Simulation summary

With revPBE, we obtain for Ba2LaO6Ta (P4/mmm) (remark: doubtful: it includes the strain energy of another functional's geometry) a formation energy from the elements of -2.80 eV per atom.

Calculations on GeHfO8Si2 (C2) with r2SCAN meta-GGA yield a formation energy from the elements of -2.83 eV per atom.

With RPBE, we obtain for O2Zr (Pbcn) (remark: doubtful: it includes the strain energy of another functional's geometry) a formation energy from the elements of -3.23 eV per atom. Experimentally, O2Zr (phase not stated) has a formation enthalpy of -1095 kJ/mol (298 K).

Calculations on anatase O2Ti (I41/amd) with WC (remark: doubtful: it includes the strain energy of another functional's geometry) yield a formation energy from the elements of -3.11 eV per atom. In the lab, it shows a formation enthalpy of -939.7 kJ/mol (anatase, 298 K).

With MACE-MPA-0 (machine-learned potential), we obtain for GeSSeSn (Pmc21) (remark: doubtful: it includes the strain energy of another functional's geometry) a formation energy from the elements of -0.32 eV per atom.

Calculations on YScN2 (P4/mmm) with SCAN yield a formation energy from the elements of -2.05 eV per atom.

Calculations on GaK3P2 (C2/c) with PBE+D3(BJ) (remark: doubtful: it includes the strain energy of another functional's geometry) yield a formation energy from the elements of -0.38 eV per atom.

Calculations on a sheet of Sn3BiSb5Te12 with r²SCAN+rVV10 (remark: doubtful: it includes the strain energy of another functional's geometry) yield a formation energy from the elements of -0.14 eV per atom.

Calculations on In3AlGa2P3As3 (P31c) with r2SCAN meta-GGA yield a formation energy from the elements of -0.40 eV per atom.

With MACE-MPA-0 (machine-learned potential), we obtain for GeO2SiSr6 (Imm2) a formation energy from the elements of -1.43 eV per atom.

Calculations on HfO8Sn3 (P2) with DFT (PBE) yield a formation energy from the elements of -2.10 eV per atom.

With PET-OMat-S (machine-learned potential), we obtain for Al2CuRu3 (P-3m1) a formation energy from the elements of -0.27 eV per atom.